First-principles data

Q: What does r2SCAN+rVV10 give for monoclinic ZnAl2Se2S2 (100) (C2, #5)?
A: The surface energy is 0.74 J/m².

Q: What does revTPSS give for orthorhombic Mn5B6 (Cmmm, #65) (remark: the magnetic order is undecided)?
A: The magnetic moment per atom is 0.00 μB per atom.

Task: estimate the r2SCAN+U result for the (111) face of orthorhombic nickel(II) selenate (NiSeO4) (Cmcm, #63).
Answer: surface energy 0.67 J/m²

Q: What does r2SCAN meta-GGA give for tetragonal MgIn2GeN4 (102) (I-42m, #121)?
A: The VBM depth below vacuum is 5.05 eV.

Q: What does r2SCAN meta-GGA give for tetragonal CeScGe (I4/mmm, #139)?
A: The volumetric mass density is 5.67 g/cm^3 and the crystal binding energy relative to isolated atoms is 4.73 eV/atom.

Q: What does the RPA on the spins' coupling (on r2SCAN+U's orbitals) give for cubic double perovskite Sr2CrSbO6?
A: The FM stabilisation energy in the random-phase approximation (RPA) is -6 meV per magnetic atom.

Q: What does DFT (PBEsol) give for triclinic TiV5 (100) (P-1, #2)?
A: The surface energy is 2.76 J/m².

Q: What does r2SCAN meta-GGA give for monoclinic CuCdGaS3 (Cm, #8)?
A: The high-frequency dielectric constant ε_∞ (r2SCAN) is 7.12.